Calculated properties

According to PBEsol, half-Heusler NiHfSi (+1.5% (001) biaxial strain) (remark: doubtful) has a static dielectric constant κ of 24.6.
According to PBEsol, tetragonal AlLiO2 [No. 92] (+1.6% (001) biaxial strain) has a static dielectric constant κ of 6.2.
Experimentally, unstrained BaF2 (fluorite, Fm-3m) has a static permittivity of 7.33. At the PBE level, cubic BaF2 (-0.8% [111] uniaxial strain) shows a static dielectric constant κ of 8.9.
At the PBEsol level, InAlN2 [R3m] (at 8 GPa) (remark: doubtful) shows a static dielectric constant κ of 10.4.